First-principles data

Crystal, Space group, System, Theory, Remark, Result, measured
yttrium molybdenum oxide (YMoO3), "Pnma, orthorhombic", -, r2SCAN+U+rVV10, -, largest atomic moment 1.66 μB; magnetisation 0.00 T; lead of parallel spins over the best other order -64 meV per magnetic atom, -
CsMo3Te3, P63/m, -, r2SCAN+rVV10, -, net moment 0.00 μB/atom, -
dinickel trioxide, "C2/m, monoclinic", -, r2SCAN+U, -, density 5.43 g/cm³; energy above competing phases 98 meV/atom, Ni2O3 (phase not stated): density = 4.8 g/cm³
Zr4ON3(130) surface, "Cmmm, orthorhombic", -, DFT-r2SCAN, -, surface energy 1.93 J/m2, -
calcium magnesium bismuth iodide (CaMgBiI), "R-3m, rhombohedral", "neutral V_I center, I-rich", r2SCAN+rVV10, -, defect formation energy 3.67 eV, -
platinum telluride (Pt2Te3), "R-3m, rhombohedral", -, rev-vdW-DF2, -, energy of formation -0.37 eV/atom, -
Pd5IrTe4, C2, -, DFT-r2SCAN, with spin-orbit coupling, energy above competing phases 51 meV/atom, -
KCa2LaFe2O6(TeO3), "P21, monoclinic", -, DFT-r2SCAN, -, volume 14.6 Å³/atom, -
LiCuBeAl2S5, "P21, monoclinic", -, DFT-r2SCAN, -, "density-of-states mass of the electrons 1.70 mₑ; density-of-states mass of the holes 3.04 mₑ; electrons' least distance to the next band, among the states near their edge 0.01 eV; electron mass in the lightest direction 0.42 mₑ; electron mass in the heaviest direction 4.35 mₑ; distance from the electrons' edge to the other spin's 0.00 eV", -
thorium ruthenium germanide (ThRu4Ge2), "P42/mnm, tetragonal", -, DFT-r2SCAN, -, density 11.20 g/cm³; energy above competing phases 88 meV/atom; cohesive energy 6.00 eV/atom; states at Fermi level 0.88 per eV per atom, -
intermetallic ZrNi4Cd, "F-43m, cubic", C_i center, BEEF-vdW, -, change of the cell's net moment with one C atom added 0.00 μB, -
Cd14SnTe16, Cm, (110) surface, r2SCAN+rVV10, may be polar, surface energy 0.40 J/m2, -
strontium silver telluride (Sr8Ag3Te10), "P-3m1, trigonal", -, DFT-r2SCAN, -, shear modulus 13 GPa; Young's modulus 35 GPa, -
lithium mercury gallium sulfide (LiHgGaS3), "Cc, monoclinic", -, "the study of doping limits (r2SCAN, against HSE06's band edges)", -, p-type doping limit above the valence-band top 0.99 eV; n-type doping limit below the conduction-band bottom 0.68 eV; lower doping limit 0.68 eV, -
metaarsenic acid, "C2/c, monoclinic", -, r2SCAN+D4, -, calculated band gap 3.53 eV, -
Hf3Sn2CN, "P21/m, monoclinic", -, DFT-r2SCAN, -, volume 16.9 Å³/atom, -
ZrTa3C3As2, P2/m, -, DFT-r2SCAN, -, net moment 0.00 μB/atom, -
TmMoO4Br, "C2/m, monoclinic", -, DFT-HSE06, 4f levels left out, calculated least direct gap 2.85 eV, -
Ca3Mg2WSi2O12, "I41/acd, tetragonal", -, DFT-HSE06, -, calculated least direct gap 4.24 eV, -
rhodium sulphate, "R-3, rhombohedral", -, DFT-r2SCAN, -, net moment 0.00 μB/atom, -
Cs2Li3WAs3Se(001) surface, "Pc, monoclinic", -, DFT-r2SCAN, -, surface energy 0.28 J/m2, -
thortveitite-type lutetium pyrosilicate, -, -, G0W0 from r2SCAN (with r2SCAN's spin-orbit coupling added), -, calculated least direct gap by G0W0 with spin-orbit coupling 7.49 eV; calculated excess of the least direct gap over the band gap by G0W0 with spin-orbit coupling 0.00 eV, -
Zr2TiSi2, P4/mbm, (100) surface, DFT-r2SCAN, -, work function 3.70 eV, -
Li31Cu(CN2)16, "I-42m, tetragonal", -, DFT-r2SCAN, -, density 1.64 g/cm³; energy above competing phases 12 meV/atom; cohesive energy 4.83 eV/atom, -
potassium scandium telluride (KSc24Te27), "P-62m, hexagonal", -, r2SCAN+rVV10, -, mean surface energy of the equilibrium shape 0.40 J/m²; share of the equilibrium shape on its main form of face 64 %; flatness of the equilibrium shape 3.27; elongation of the equilibrium shape 1; sphericity of the equilibrium shape 0.71; formation energy of a 5 nm particle -1.266 eV per atom, -
SrPb4Bi5Cu5O10Se5, P4/n, -, DFT-r2SCAN, -, density 8.44 g/cm³; energy above competing phases 57 meV/atom; cohesive energy 3.82 eV/atom, -
intermetallic FePd8, "I4/mmm, tetragonal", -, DFT-r2SCAN, -, density 11.40 g/cm³; energy above competing phases -7 meV/atom; cohesive energy 4.27 eV/atom; states at Fermi level 0.76 per eV per atom, -
NaNi30Zn20InGe4, "C2/m, monoclinic", -, DFT-r2SCAN, -, bulk modulus 163 GPa, -
intermetallic V3Pt4, "I4/mmm, tetragonal", -, DFT-r2SCAN, -, shear modulus 117 GPa; Young's modulus 299 GPa, -
CsUVO6, P21/c, -, DFT-r2SCAN, -, bulk modulus 40 GPa, -
Ag3TaTe3Se, Pmn21, -, DFT-r2SCAN, -, energy of formation -0.22 eV/atom, -
intermetallic Ta6W5Sn2, "P4/mmm, tetragonal", compare: mixture, DFT-PBEsol, -, volume in PBEsol 17.94 Å³ per atom; formation energy in PBEsol -0.066 eV per atom, -